DFT results

wurtzite lithium chloride by r2SCAN meta-GGA → volumetric mass density 1.72 g/cm^3, formation energy with respect to competing phases -2022 meV per atom [measured: LiCl (rock salt, Fm-3m): density 2.068 g/cm³ (295 K, X-ray density)]
Na2Pb2S3 (I2_13) by r2SCAN meta-GGA → formation energy -0.91 eV atom⁻¹
zinc aluminate spinel (Fd-3m) by DD-r2SCANH with spin-orbit coupling → calculated VBM–CBM gap 7.75 eV
4H-Ag (P63/mmc), (10-12) surface by r2SCAN meta-GGA → surface energy γ 0.97 J/m^2 [measured: Ag (Fm-3m): mean surface energy 1.14 J/m² (crystal-vapour)]
L12 NbZn3 by DFT (PBE) → net spin moment 0.00 μ_B/atom
LuHfF7 (P42mc) by r2SCAN meta-GGA → net spin moment 0.00 μ_B/atom
Zr site in silica chabazite with 2 Ge atoms by PBE-D3 → CH3CN binding energy 105 kJ/mol, density (calc.) 1.80 g/cm^3, restricting pore diameter 3.6 angstrom
LiRaPt2Al2 (P-3m1) by r2SCAN+rVV10 → V/N 21.1 A^3/atom
Au3InBi (Cc) by r2SCAN+rVV10 → net spin moment 0.00 μ_B/atom
NpAuPb (F-43m) by DFT (PBE) → V/N 28.0 A^3/atom
LaBi(PO4)2 (I-4m2) by r2SCAN meta-GGA → net spin moment 0.00 μ_B/atom
Y6TeO12 (R-3) by r2SCAN meta-GGA → net spin moment 0.00 μ_B/atom
Ir2ZrGa(111) surface (Fm-3m) by r2SCAN meta-GGA → surface energy γ 1.75 J/m^2
LiSr4B3N6 (Im-3m) by r2SCAN meta-GGA → clamped-ion permittivity ε∞ computed with the r2SCAN functional 3.89
LiNiN(11-20) surface (P-6m2), spin polarisation off by r2SCAN+rVV10 → surface energy γ 0.24 J/m^2
Ba3ZrO5 (P4/mmm) by DFT (PBE) → calculated VBM–CBM gap 2.82 eV